compound, case, theory, remark, isotropic ⁶⁷Zn hyperfine coupling constant [MHz], ⁶⁷Zn hyperfine coupling Axx (smallest-magnitude principal value) [MHz], principal value of A(⁶⁷Zn) with the second-largest magnitude [MHz], largest-magnitude principal component of the zinc-67 hyperfine interaction [MHz]
underdense amorphous InGaZnO4 of density 5.53 g/cm³, "Zn atom (neighbours O at 1.91, 1.99 and 1.99 Å; nearest metal Zn at 2.79 Å; 2.22 Å from the defect) at an O vacancy (charge +1; the missing O was bonded to 3 In and 1 Zn; nearest metals In at 1.9 Å, Zn at 2.2 Å, In at 2.5 Å, In at 2.8 Å and In at 2.9 Å)", r2SCAN, not checked against measurements; a learned potential made the glass; the isotropic part lacks core polarization; this form is never the stable one in HSE06, 172, 161, 166, 189